First-principles data

crystal, symmetry, system, theory, calculated electronic band gap [eV]
Hf4InSn, P4/mcc, "(101) surface, 6.5 Å film", HSEsol, 0.0